Simulation summary

* SiI₃CH₃(ads) on the mixed Mo–Si termination of tetragonal MoSi₂(110): detailed balance with unit sticking on rev-vdW-DF2 (remark: this method missed its lab check on binding energies) log10(k_des/s⁻¹) at 200 °C -12.6, log10(k_des/s⁻¹) at 300 °C -7.4, log10(k_des/s⁻¹) at 400 °C -3.7
* CH2CHCCH adsorbed on Mo(321): detailed balance with unit sticking on r2SCAN+rVV10//rev-vdW-DF2 (remark: the same calculation in rev-vdW-DF2 missed its lab check on binding energies) log10(k_des/s⁻¹) at 200 °C -38.8, log10(k_des/s⁻¹) at 300 °C -28.7, log10(k_des/s⁻¹) at 400 °C -21.6
* CO adsorbed on Al-terminated θ-CuAl2(001): detailed balance with unit sticking on r2SCAN+rVV10//rev-vdW-DF2 (remark: the same calculation in rev-vdW-DF2 missed its lab check on binding energies) log10(k_des/s⁻¹) at 200 °C 8.7, log10(k_des/s⁻¹) at 300 °C 10.1, log10(k_des/s⁻¹) at 400 °C 11.1
* SiH₃CH₃/HfSi(210) (Si termination, lattice parameters b < c < a): detailed balance with unit sticking on r2SCAN+rVV10//rev-vdW-DF2 (remark: the same calculation in rev-vdW-DF2 missed its lab check on binding energies) log10(k_des/s⁻¹) at 200 °C 2.7, log10(k_des/s⁻¹) at 300 °C 5.1, log10(k_des/s⁻¹) at 400 °C 6.8
* CH₃F on Si-terminated C54-TiSi₂(111): detailed balance with unit sticking on optB88-vdW//rev-vdW-DF2 (remark: the same calculation in rev-vdW-DF2 missed its lab check on binding energies) log10(k_des/s⁻¹) at 200 °C 11.9, log10(k_des/s⁻¹) at 300 °C 12.1, log10(k_des/s⁻¹) at 400 °C 12.2
* CH₃CHCH₂* on Ru(101̄5): detailed balance with unit sticking on RPBE//rev-vdW-DF2 (remark: the same calculation in rev-vdW-DF2 missed its lab check on binding energies) log10(k_des/s⁻¹) at 200 °C 7.3, log10(k_des/s⁻¹) at 300 °C 8.9, log10(k_des/s⁻¹) at 400 °C 10.0
* AlClI₂/NiAl(110) with mixed Al/Ni termination: detailed balance with unit sticking on optB88-vdW//rev-vdW-DF2 (remark: the same calculation in rev-vdW-DF2 missed its lab check on binding energies; a pose with a barely broken bond is lower; some starts fell apart, so it may be short-lived) log10(k_des/s⁻¹) at 200 °C -2.8, log10(k_des/s⁻¹) at 300 °C 0.6, log10(k_des/s⁻¹) at 400 °C 3.0
* cyclic fragment cyclo[CH₂CH₂CH₂CHCH] on the Si-terminated IrSi(011) slab (cell axes b < a < c): detailed balance with unit sticking on rev-vdW-DF2 (remark: this method missed its lab check on binding energies) log10(k_des/s⁻¹) at 200 °C 5.8, log10(k_des/s⁻¹) at 300 °C 8.0, log10(k_des/s⁻¹) at 400 °C 9.4
* TaCl5 adsorbed on Al-terminated Al3Ta(110): detailed balance with unit sticking on rev-vdW-DF2 (remark: this method missed its lab check on binding energies) log10(k_des/s⁻¹) at 200 °C -6.3, log10(k_des/s⁻¹) at 300 °C -2.2, log10(k_des/s⁻¹) at 400 °C 0.6
* AlCpI2 adsorbed on Al/Rh-terminated RhAl(110): detailed balance with unit sticking on optB88-vdW//rev-vdW-DF2 (remark: the same calculation in rev-vdW-DF2 missed its lab check on binding energies; some starts fell apart, so it may be short-lived) log10(k_des/s⁻¹) at 200 °C -11.9, log10(k_des/s⁻¹) at 300 °C -6.5, log10(k_des/s⁻¹) at 400 °C -2.7
* CpH adsorbed on Al/Ir-terminated IrAl(110): detailed balance with unit sticking on rev-vdW-DF2 (remark: this method missed its lab check on binding energies) log10(k_des/s⁻¹) at 200 °C -2.9, log10(k_des/s⁻¹) at 300 °C 0.8, log10(k_des/s⁻¹) at 400 °C 3.4
* Ti(C₆H₆)₂/Al₃Ti(110) (Al-terminated): detailed balance with unit sticking on r2SCAN+rVV10//rev-vdW-DF2 (remark: the same calculation in rev-vdW-DF2 missed its lab check on binding energies) log10(k_des/s⁻¹) at 200 °C 9.3, log10(k_des/s⁻¹) at 300 °C 10.5, log10(k_des/s⁻¹) at 400 °C 11.4
* RuI3 adsorbed on Ru/Si-terminated CsCl-type RuSi(110): detailed balance with unit sticking on optB88-vdW//rev-vdW-DF2 (remark: the same calculation in rev-vdW-DF2 missed its lab check on binding energies) log10(k_des/s⁻¹) at 200 °C -35.4, log10(k_des/s⁻¹) at 300 °C -25.9, log10(k_des/s⁻¹) at 400 °C -19.2
* MeCpH adsorbed on Rh(211), MeCpH: 1-methylcyclopentadiene: detailed balance with unit sticking on r2SCAN+rVV10//rev-vdW-DF2 (remark: the same calculation in rev-vdW-DF2 missed its lab check on binding energies; the slab's lower magnetic state isn't used) log10(k_des/s⁻¹) at 200 °C -15.8, log10(k_des/s⁻¹) at 300 °C -9.8, log10(k_des/s⁻¹) at 400 °C -5.7
* HCN adsorbed on Si-terminated TaSi2(10-12): detailed balance with unit sticking on RPBE//rev-vdW-DF2 (remark: the same calculation in rev-vdW-DF2 missed its lab check on binding energies) log10(k_des/s⁻¹) at 200 °C 4.8, log10(k_des/s⁻¹) at 300 °C 7.0, log10(k_des/s⁻¹) at 400 °C 8.5
* adsorbed CH₂CHCHCCH₂ on the Si-terminated (011) facet of PtSi (axes chosen so that b < a < c): detailed balance with unit sticking on optB88-vdW//rev-vdW-DF2 (remark: the same calculation in rev-vdW-DF2 missed its lab check on binding energies) log10(k_des/s⁻¹) at 200 °C -11.6, log10(k_des/s⁻¹) at 300 °C -6.3, log10(k_des/s⁻¹) at 400 °C -2.7
* CH₂NH* on Cu(111): detailed balance with unit sticking on rev-vdW-DF2 (remark: this method missed its lab check on binding energies) log10(k_des/s⁻¹) at 200 °C 8.8, log10(k_des/s⁻¹) at 300 °C 10.0, log10(k_des/s⁻¹) at 400 °C 10.8
* SiH₂F₂ adsorbed on Ni-terminated δ-Ni₂Si(100) (axes b < a < c): detailed balance with unit sticking on RPBE//rev-vdW-DF2 (remark: the same calculation in rev-vdW-DF2 missed its lab check on binding energies) log10(k_des/s⁻¹) at 200 °C 4.8, log10(k_des/s⁻¹) at 300 °C 6.8, log10(k_des/s⁻¹) at 400 °C 8.2
* SiCl₃F/NbSi₂(101̄2) (Si-terminated): detailed balance with unit sticking on optB88-vdW//rev-vdW-DF2 (remark: the same calculation in rev-vdW-DF2 missed its lab check on binding energies) log10(k_des/s⁻¹) at 200 °C 11.4, log10(k_des/s⁻¹) at 300 °C 12.1, log10(k_des/s⁻¹) at 400 °C 12.6
* SiCl₃I/CoSi(100) with mixed Co/Si termination: detailed balance with unit sticking on optB88-vdW//rev-vdW-DF2 (remark: the same calculation in rev-vdW-DF2 missed its lab check on binding energies) log10(k_des/s⁻¹) at 200 °C 6.0, log10(k_des/s⁻¹) at 300 °C 7.8, log10(k_des/s⁻¹) at 400 °C 9.0
* SiCl2 adsorbed on Si-terminated Mo5Si3(110): detailed balance with unit sticking on r2SCAN+rVV10//rev-vdW-DF2 (remark: the same calculation in rev-vdW-DF2 missed its lab check on binding energies) log10(k_des/s⁻¹) at 200 °C -12.9, log10(k_des/s⁻¹) at 300 °C -7.8, log10(k_des/s⁻¹) at 400 °C -4.2
* TaCl₄ adsorbate on an ε-TaN(101̄1) slab with N termination: detailed balance with unit sticking on RPBE//rev-vdW-DF2 (remark: the same calculation in rev-vdW-DF2 missed its lab check on binding energies) log10(k_des/s⁻¹) at 200 °C -15.3, log10(k_des/s⁻¹) at 300 °C -9.4, log10(k_des/s⁻¹) at 400 °C -5.3
* CH₃CH₂CH₂CH₃ on Si-terminated tetragonal WSi₂(112): detailed balance with unit sticking on optB88-vdW//rev-vdW-DF2 (remark: the same calculation in rev-vdW-DF2 missed its lab check on binding energies) log10(k_des/s⁻¹) at 200 °C 10.7, log10(k_des/s⁻¹) at 300 °C 11.4, log10(k_des/s⁻¹) at 400 °C 11.9
* CH₂CCH₂* on Ir(111): detailed balance with unit sticking on rev-vdW-DF2 (remark: this method missed its lab check on binding energies) log10(k_des/s⁻¹) at 200 °C -9.6, log10(k_des/s⁻¹) at 300 °C -4.8, log10(k_des/s⁻¹) at 400 °C -1.5